Simulation summary

With vdW-DF-cx, we obtain for In2Y2Se5S (Cm, #8) a calculated band-gap energy of 0.4 eV. With PBEsol, we obtain for NbTiZr2N4 (P3m1, #156) a calculated band-gap energy of 0.0 eV. With PET-OMAD-S (machine-learned potential), we obtain for In3AlP3Sb (R3m) a modulus of rigidity (Hill average) of 27.65 GPa, a Hill Young's modulus E_H of 72.00 GPa, a stiffness matrix element C11 of 102.0 GPa, a stiffness matrix element C12 of 40.20 GPa, a stiffness matrix element C13 of 37.33 GPa and a stiffness matrix element C33 of 111.7 GPa. Calculations on Al2Au2SeS3 (P1, #1) with r²SCAN yield a calculated band-gap energy of 1.1 eV.